DFT results

According to HSE06+D3(BJ), HfSn$_3$SSe$_7$ (space group P3m1) has a C13 of 15.83 GPa, a C33 of 43.97 GPa, a C44 of 13.95 GPa and a Poisson's ratio (Voigt–Reuss–Hill average) of 0.238.